Simulation summary

When an Al<sub>8</sub>Fe<sub>4</sub>Ca(110) slab (I4/mmm, No. 139) is calculated with DFT (r2SCAN), the surface energy σ is 1.7 J m-2. We ran hybrid DFT (HSE06) on Be<sub>2</sub>Si<sub>2</sub>AsP<sub>3</sub> (C2, No. 5) and found that its calculated E<sub>gap</sub> is 1.7 eV. We ran DFT (r2SCAN) on PbMn<sub>2</sub> (Cmcm, No. 63) and found that its net magnetic moment μ is 0.0 μB per atom. When SrBaO<sub>2</sub> (R-3m, No. 166) is calculated with DFT (r2SCAN), the crystal density is 5.57 g/cm^3, the E<sub>hull</sub> (compound itself excluded from the hull) is 23 meV per atom and the atomization energy per atom is 5.22 eV atom⁻¹. When a NiTc(114) slab (I4<sub>1</sub>/amd, No. 141) (treated as non-magnetic) is calculated with DFT (r2SCAN), the surface energy σ is 2.8 J m-2. When V<sub>3</sub>ZrC (Pnma, No. 62) is calculated with DFT (r2SCAN), the net magnetic moment μ is 0.0 μB per atom. We ran DFT (r2SCAN) on MoTiB<sub>2</sub> (Pmc2<sub>1</sub>, No. 26) and found that its formation enthalpy is -0.9 eV atom⁻¹. When Cu6CrO8 (C2/m) is calculated with r2SCAN+U, the calculated E<sub>gap</sub> is 0.0 eV.